Calculated properties

[DFT-r2SCAN] Mg2Rh3Si in R-3m: net moment = 0.0 μB/atom
[DFT-r2SCAN] L21 Cu2MnAl(331) slab: surface energy = 1.7 J/m2
[DFT-r2SCAN] YTiSi in F-43m: shear modulus = 34 GPa, Young's modulus = 88 GPa
[the RPA on a reaction (on r2SCAN's orbitals, with some energies from r2SCAN+rVV10)] CuGaSnSe4 in I-4, reaction: release_Se (remark: from its rivals): energy to give off solid Se by the RPA = 0.46 eV per Se atom
[DFT-r2SCAN] Ni2Ge in P6_3/mmc: volume = 12 Å³/atom
[DFT-r2SCAN] MnB4(321) slab in Im-3m, non-spin-polarized: surface energy = 0.3 J/m2
[DFT-r2SCAN] Mg3PN in Pm-3m: density = 2.74 g/cm³, cohesive energy = 3.54 eV/atom
[the RPA on a reaction (on r2SCAN's orbitals, with some energies from r2SCAN)] CuS2 in Pa-3 (remark: from its rivals): mean voltage with Li down to 0.05 V by the RPA = 1.96 V
[DFT-r2SCAN] Li3Co3Ti6O16 in P21: energy of formation = -2.7 eV/atom
[DFT-r2SCAN] Ni2TiAl in Fm-3m: volume = 12 Å³/atom
[DFT-r2SCAN] ScNiRu in Imma: net moment = 0.0 μB/atom
[DFT-r2SCAN] La2Co3RuGe4 in P-4m2: volume = 18 Å³/atom
[r2SCAN+rVV10] (SOF3)(PF6) in Pnma: energy of formation = -2.3 eV/atom
[DFT-r2SCAN] Zn2VO4 in Imma: bulk modulus = 182 GPa
[derived from ABINIT (r2SCAN) and from the RPA on formation and cohesion (on r2SCAN's orbitals)] RbCu4Se3 in P4/mmm: excess of the RPA's formation energy over the functional's = -0.04 eV per atom
[r2SCAN+U] CrF4 in C2/c: net moment = 0.0 μB/atom
[DFT-r2SCAN] MnFeAl12 in Amm2: net moment = 0.0 μB/atom
[DFT-PBEsol] Th5Si6 in Cmmm: energy of formation = -0.7 eV/atom
[DFT-r2SCAN] Sc2SnSe in R-3m: volume = 23 Å³/atom
[DFT-r2SCAN] Pd2PtCu(100) slab in Cmmm: surface energy = 1.9 J/m2
[r2SCANh] Ga2GeO5 in Pnnm: volume = 12 Å³/atom
[DFT-r2SCAN] NbFeB3 in Cmcm: density = 6.82 g/cm³, energy above competing phases = 25 meV/atom, cohesive energy = 6.46 eV/atom, states at Fermi level = 0.30 per eV per atom
[r2SCAN+DMFT at 600 K] InIrO4 in P2_1/c, double counting: following, kelvin: 600: magnetic ions' share of the states at the poorer edge of the gap by DMFT, taken as 0 if there is no gap or a wide band sets it = 0.00 %
[DFT-r2SCAN] Ni3Si in Pm-3m: density = 8.15 g/cm³, energy above competing phases = -19 meV/atom, cohesive energy = 5.09 eV/atom, states at Fermi level = 0.51 per eV per atom; vs expt.: density 7.87 g/cm³ (cubic, calculated from X-ray lattice constants)